DFT results

Q: What does DFT (r2SCAN) give for the (10-1) surface of Ti5VC6 (C2/m)?
A: The work function is 4.29 eV.

Task: estimate the DFT (r2SCAN) result for a (211)-oriented CsCl-type FeRh surface.
Answer: work function 4.28 eV

Q: What does DFT (r2SCAN) give for a (101)-oriented YCoNi surface (No. 74)?
A: The work function is 2.90 eV.

Q: What does DFT (r2SCAN) give for the (101) surface of Sc4TiN5 (C2/m)?
A: The work function is 2.54 eV.

Task: estimate the DFT (r2SCAN) result for a (103)-oriented Ti₃Zn₂ surface (No. 139).
Answer: work function 3.81 eV

Q: What does DFT (r2SCAN) give for a (331)-oriented Sc₂RuAu surface (No. 225)?
A: The work function is 3.72 eV.

Task: estimate the DFT (r2SCAN) result for a (105)-oriented Mn₂Al surface (No. 139).
Answer: work function 4.28 eV

Q: What does DFT (r2SCAN) give for the (310) surface of Th3Pd2Ge4 (C2/m)?
A: The work function is 3.60 eV.

Task: estimate the DFT (r2SCAN) result for the (10-12) surface of TiMn2 (P63/mmc).
Answer: work function 3.86 eV

Task: estimate the DFT (r2SCAN) result for a (112)-oriented Fe₃Pt₄Al surface (No. 47).
Answer: work function 4.76 eV

Task: estimate the DFT (r2SCAN) result for a (131)-oriented C49-TiSi₂ surface.
Answer: work function 4.49 eV
In the lab, TiSi2 (Fddd) shows a work function of 3.95 eV.

Task: estimate the DFT (r2SCAN) result for the (110) surface of Ni2GeP (Pbcm) (no spin).
Answer: work function 4.94 eV

Q: What does DFT (r2SCAN) give for a (131)-oriented Ti₂CuSi₄ surface (No. 63)?
A: The work function is 4.49 eV.

Q: What does DFT (PBEsol) give for a (210)-oriented A15 Nb₃Ga surface (No. 223)?
A: The work function is 4.22 eV.

Q: What does r²SCAN+rVV10 give for a (101̄4)-oriented Ho₂CTe surface (No. 166)?
A: The work function is 3.70 eV.

Q: What does DFT (r2SCAN) give for a (112)-oriented Sc₆Ni₂Rh surface (No. 71) (no spin)?
A: The work function is 3.31 eV.

Q: What does DFT (r2SCAN) give for the (121) surface of Ca5Al2 (Ibam)?
A: The work function is 2.53 eV.

Q: What does DFT (r2SCAN) give for a (100)-oriented Y₂PtZn surface (No. 11)?
A: The work function is 3.19 eV.

Task: estimate the DFT (r2SCAN) result for a (121)-oriented HfVTc surface (No. 74).
Answer: work function 3.98 eV

Task: estimate the DFT (r2SCAN) result for a (101̄7)-oriented Dy₃Ir₇B₂ surface (No. 166).
Answer: work function 4.24 eV

Q: What does DFT (r2SCAN) give for the (11-20) surface of TmPt2B (P6222)?
A: The work function is 4.14 eV.

Task: estimate the r²SCAN+rVV10 result for a (101̄2)-oriented CoAs surface (No. 194).
Answer: work function 5.19 eV

Task: estimate the r²SCAN+rVV10 result for the (100) surface of PdSbO4 (I41md).
Answer: work function 6.48 eV

Task: estimate the DFT (r2SCAN) result for a (111)-oriented GdNiSi₂ surface (No. 63).
Answer: work function 4.14 eV

Task: estimate the DFT (r2SCAN) result for the (112) surface of Mn3Ga2Al2 (C2/m).
Answer: work function 4.41 eV

Q: What does DFT (r2SCAN) give for the (11-20) surface of MnZnGa (P63/mmc)?
A: The work function is 4.54 eV.

Q: What does DFT (r2SCAN) give for the (21-1) surface of Mn3RhAs4 (P2/m)?
A: The work function is 4.62 eV.

Q: What does DFT (r2SCAN) give for a (201̄)-oriented Ca₂ZnSi surface (No. 11)?
A: The work function is 2.76 eV.

Q: What does DFT (r2SCAN) give for a (321)-oriented MnGa₄ surface (No. 229)?
A: The work function is 4.31 eV.

Q: What does DFT (r2SCAN) give for a (001)-oriented Sr₄Nb₄O₁₁ surface (No. 123)?
A: The work function is 2.21 eV.

Q: What does DFT (r2SCAN) give for a (121)-oriented Zr₃S surface (No. 86)?
A: The work function is 3.58 eV.

Task: estimate the DFT (r2SCAN) result for a (010)-oriented HfTiZnN surface (No. 63).
Answer: work function 4.78 eV